Simulation summary

compound, case, method, remark, result
amorphous In-Ga-Zn oxide (In:Ga:Zn = 1:1:2), "O atom (neighbours Ga at 1.86 Å (which has 4 O), Zn at 1.94 Å (4 O), Zn at 2.01 Å (4 O), In at 2.32 Å (6 O)), defect-free, quenched sample 7, 1 eV broadening, energy scale calibrated to ZnO's measured peak", r²SCAN with a full core hole, such values missed their lab check; a learned potential made the glass, O K-edge absorption onset at a cross section of 0.25 Mb 532.83 eV; centroid energy of the O K-edge absorption spectrum between 528 and 548 eV 538.47 eV; O K-edge XANES peak energy (peak 1 of 2) 534.8 eV; photon energy of O K-edge absorption peak 2 of 2 537.7 eV
low-density a-InGaZnO₄ (ρ = 5.53 g/cm³), "O atom (neighbours Ga at 1.82 Å (which has 4 O), Ga at 1.83 Å (4 O), In at 2.10 Å (5 O)), defect-free, quenched sample 8, 1 eV broadening, energy scale calibrated to ZnO's measured peak", r²SCAN with half a core hole, such values missed their lab check; a learned potential made the glass, O K-edge absorption onset at a cross section of 0.25 Mb 532.48 eV; centroid energy of the O K-edge absorption spectrum between 528 and 548 eV 539.51 eV; O K-edge XANES peak energy (peak 1 of 2) 533.7 eV; photon energy of O K-edge absorption peak 2 of 2 538.0 eV
amorphous indium gallium oxide with an atomic In:Ga ratio of 1:2, "O atom (neighbours Ga at 1.79 Å (which has 4 O), Ga at 1.97 Å (5 O), In at 2.11 Å (6 O)), defect-free, quenched sample 7, 1 eV broadening, energy scale calibrated to ZnO's measured peak", r²SCAN with a full core hole, such values missed their lab check; a learned potential made the glass, O K-edge absorption onset at a cross section of 0.25 Mb 532.33 eV; centroid energy of the O K-edge absorption spectrum between 528 and 548 eV 538.81 eV; O K-edge XANES peak energy (peak 1 of 4) 534.0 eV; photon energy of O K-edge absorption peak 2 of 4 535.8 eV; position of the 3rd of 4 oxygen K-edge X-ray absorption peaks 540.3 eV; oxygen K-edge absorption peak energy (4th of 4 peaks) 544.7 eV
amorphous gallium zinc oxide with an atomic Ga:Zn ratio of 2:1, "O atom (neighbours Ga at 1.83 Å (which has 4 O), Ga at 1.89 Å (4 O), Zn at 2.02 Å (4 O)), defect-free, quenched sample 1, 1 eV broadening, energy scale calibrated to ZnO's measured peak", r²SCAN with a full core hole, such values missed their lab check; a learned potential made the glass, O K-edge absorption onset at a cross section of 0.25 Mb 532.47 eV; centroid energy of the O K-edge absorption spectrum between 528 and 548 eV 538.74 eV; O K-edge XANES peak energy (peak 1 of 3) 534.0 eV; photon energy of O K-edge absorption peak 2 of 3 542.6 eV; position of the 3rd of 3 oxygen K-edge X-ray absorption peaks 546.8 eV
amorphous gallium zinc oxide with an atomic Ga:Zn ratio of 1:5, "O atom (neighbours Zn at 1.87 Å (which has 4 O), Ga at 1.87 Å (3 O), Zn at 1.91 Å (4 O); 2.42 Å from the defect) at an O vacancy (charge 0; the missing O was bonded to 1 Ga and 3 Zn; nearest metals Ga at 1.5 Å, Zn at 1.6 Å, Zn at 2.7 Å, Zn at 2.8 Å and Zn at 3.1 Å), 1 eV broadening, energy scale calibrated to ZnO's measured peak", r²SCAN with half a core hole, such values missed their lab check; a learned potential made the glass, O K-edge absorption onset at a cross section of 0.25 Mb 531.70 eV; centroid energy of the O K-edge absorption spectrum between 528 and 548 eV 539.11 eV; O K-edge XANES peak energy (peak 1 of 3) 536.2 eV; photon energy of O K-edge absorption peak 2 of 3 538.0 eV; position of the 3rd of 3 oxygen K-edge X-ray absorption peaks 545.4 eV
amorphous 2:3:1 indium-gallium-zinc oxide, "O atom (neighbours Ga at 1.84 Å (which has 4 O), Zn at 2.02 Å (4 O), In at 2.04 Å (5 O)), defect-free, quenched sample 1, 1 eV broadening, energy scale calibrated to ZnO's measured peak", r²SCAN with half a core hole, such values missed their lab check; a learned potential made the glass, O K-edge absorption onset at a cross section of 0.25 Mb 531.63 eV; centroid energy of the O K-edge absorption spectrum between 528 and 548 eV 539.21 eV; O K-edge XANES peak energy (peak 1 of 3) 535.0 eV; photon energy of O K-edge absorption peak 2 of 3 539.5 eV; position of the 3rd of 3 oxygen K-edge X-ray absorption peaks 543.9 eV